Simulation summary

CsKSn2O3 (C2) by LDA → calculated bandgap 1.4 eV
TiAuIn (F-43m) by PBEsol → volume per atom 20 Å^3/atom
Y2TeH4 (R-3m) by LDA → volume per atom 13 Å^3/atom
HfW2VC4 (P4/mmm) by r2SCAN+SOC → volume per atom 10 Å^3/atom
In3GaAs4 (Pmm2) by PBEsol → heat of formation -0.2 eV atom⁻¹
Mg3HgS2Se2 (Pmm2) by mBEEF (remark: doubtful) → directionally averaged hole effective mass (harmonic mean) 0.796 mₑ
HfZr3Cu2 (P4mm), on the lattice of HfZr3Au2 by HSE06 → density of electronic states g(E) within roughly 0.2 eV on either side of the Fermi level 0.459 states/eV per atom
V3PdAu (Fmm2) by r2SCAN → cell length a 4.282 Å, b-axis length 4.281 Å, c-axis lattice parameter 15.66 Å, density 10.56 g/cm³, average distance from each atom to its closest neighbor 2.590 Å, mean separation ⟨d⟩ between gold and its 14 closest neighbors 2.915 Å
Pt2NiAl3 (R3m) by PBEsol → volume per atom 16 Å^3/atom
Cd2Zr3O8 (C2/m) by HSE06 → bulk modulus B 124 GPa
Hg2Zn2STe3 (Pm) by Stillinger-Weber (force field) → volume per atom 28 Å^3/atom
SrZn2N2 (P-3m1) by PET-OMAD-S (machine-learned potential) → volume per atom 13 Å^3/atom
Zr3AlC2N2 (P3m1) by HISS+SOC → density of electronic states g(E) within roughly 0.2 eV on either side of the Fermi level 0.191 states/eV per atom
MgSc2HfN4 (P2/m), +3% uniaxial strain along [100], other dimensions held by HSE06 → calculated bandgap 0.7 eV
Cu2HgSnSe3Te (Cm), -0.5% biaxial strain in the (010) plane by r2SCAN → lowest ω_opt(Γ) (< 0 if imaginary) 33.50 cm^-1
Ta3V3N4 (P4mm) by r2SCAN → density of electronic states g(E) within roughly 0.2 eV on either side of the Fermi level 0.411 states/eV per atom
Ta3Pd (Cmmm) by PBEsol → polycrystalline transverse sound velocity 2.006 km s⁻¹, Debye temperature from elastic constants 262.8 K
In4C2SSe (I-4) by PBEsol on HSE06 bands with spin–orbit coupling → electron mobility (directional average, 300 K) 1411 cm²/Vs, in-plane (basal) electron mobility at room temperature 1443 cm²/Vs, electron mobility (∥ c, 300 K) 1348 cm²/Vs, directionally averaged hole mobility at room temperature 67.32 cm²/Vs, hole mobility within the (001) plane at room temperature 73.02 cm²/Vs, 300 K hole mobility along the crystallographic c axis 55.92 cm²/Vs
Nb5TaIr2 (P-4m2) by TM → volume per atom 17 Å^3/atom
YNb2Ge2 (I4/mmm) by WC → density of electronic states g(E) within roughly 0.2 eV on either side of the Fermi level 0.316 states/eV per atom
TaW2Ti2 (I4/mmm), on the lattice of TaW2Mo2 by BEEF-vdW → density of electronic states g(E) within roughly 0.2 eV on either side of the Fermi level 1.376 states/eV per atom
BaSBr (Immm) by PET-OMAD-S+D3(BJ) (machine-learned potential) → bulk modulus B 28 GPa
ZrOHI (R-3m), at 2 GPa by rVV10 → volume per atom 16 Å^3/atom
ScPtCoIn (F-43m) by r2SCAN → density of electronic states g(E) within roughly 0.2 eV on either side of the Fermi level 0.316 states/eV per atom, average v_F 6.071 10⁵ m/s, spin polarization near the Fermi level 34.50 %, maximum local spin moment 1.564 μ_B
Mo2CGe (R3m) by r2SCAN → resistivity ρ at 300 K 66 μΩ·cm
InAl2PSb2 (P3m1) by PBEsol → heat of formation -0.1 eV atom⁻¹
Ba2Cu2Cd2S5 (C2/m) by LDA (remark: doubtful: it includes the strain energy of another functional's geometry) → heat of formation -1.1 eV atom⁻¹
Pb2AlNbO6 (Fm-3m), on the lattice of Ba2AlNbO6 by HSE06 → calculated minimum direct band gap 3.771 eV
NaBC (P63/mmc), -3% biaxial strain in the (0001) plane by PBEsol → volume per atom 9 Å^3/atom
MoZr3Nb2N6 (P-6m2) by PET-MAD-S 1.6 (machine-learned potential) → volume per atom 11 Å^3/atom
PdCuMg2 (P4/mmm) by HSE06 → volume per atom 16 Å^3/atom
orthorhombic copper germanide, +1.5% biaxial strain in the (001) plane, other dimensions held by MS0 → density of electronic states g(E) within roughly 0.2 eV on either side of the Fermi level 0.269 states/eV per atom